[VASP (PBE)] F on Si(111) at +1.2% strain (remark: counted from the hydrogen-terminated face): surface stress change = -0.384 N/m